r2SCAN run on Sc2AlSe [R3m], keeping the Sc2InSe lattice finished: ⟨d_NN⟩ = 2.801 angstrom, ⟨d⟩ from the Al site to its 6 NNs = 3.039 angstrom